Formula; Space group; Functional; Mean atomic volume [Å³ per atom]
1T-HfS2; P-3m1; r2SCAN+D3(BJ)-ATM; 23